DFT results

cubic VIr [Pm$\bar{3}$m] by AM05+SOC -> average DOS within approximately ±0.2 eV of the Fermi level 1.653 states/eV per atom, maximum atom-resolved spin moment 1.129 μB, magnitude of the largest atomic orbital magnetic moment 0.051 μB
TiIrGe [P-6m2] by r2SCAN -> average DOS within approximately ±0.2 eV of the Fermi level 0.656 states/eV per atom, mean Fermi velocity ⟨v$_{F}$⟩ 4.304 10⁵ m/s, Drude plasma energy ħω_p averaged over directions 5.144 eV, basal-plane Drude plasma energy ħω_p 4.486 eV, c-axis Drude plasma frequency 6.256 eV, mean ρ$_{0}$ × λ over crystal directions 9.707 10⁻¹⁶ Ω m²